Computed values

At the PBE level, rhombohedral Ca1 Pb1 S2 (11-20) (R-3m) (film 4.1 angstroms in thickness) shows a VBM depth below vacuum of 4.96 eV.

At the r2SCAN level, a neutral Te vacancy in a sheet of GaTe (36-atom cell) (remark: doubtful) shows a VBM depth below vacuum of 5.41 eV.

According to rev-vdW-DF2, a nanosheet of monoclinic Al1 Br4 Tl1 (C2/m) (2 monolayers) has a VBM depth below vacuum of 6.65 eV.

According to PW91, zinc-blende Si0.5Ge0.5 (110) (9.9 Å film with H-terminated surfaces) has a VBM depth below vacuum of 4.56 eV.

At the PBE level, cubic trimagnesium diphosphide (111) (Pn-3m) (film 10.4 angstroms in thickness) shows a VBM depth below vacuum of 4.33 eV.

According to PBEsol, the (010) surface of In4GaPAs4 (Imm2) (4.2 Å film) has a VBM depth below vacuum of 5.03 eV.

According to HSE06+D3(BJ), monoclinic Bi1 S1 Sb1 Te2 (010) (Cm) (film 8.4 angstroms in thickness) has a VBM depth below vacuum of 4.98 eV.

According to r2SCAN, a sheet of BAs (P63/mmc) (1 layer) has a VBM depth below vacuum of 5.12 eV.